| Compound | Space group | Functional | Bulk modulus [GPa] |
|---|---|---|---|
| Mg2La3In | P4/mmm | PBEsol | 40 |
| intermetallic FePt$_4$Pd$_4$ | I4/mmm | PET-OMat-S (machine-learned potential) | 155 |
| intermetallic ZrNiBi | F$\bar{4}$3m | r²SCAN | 114 |
| hafnium manganese arsenide Hf$_6$MnAs$_2$ | P$\bar{6}$2m | MACE-MPA-0 (machine-learned potential) | 142 |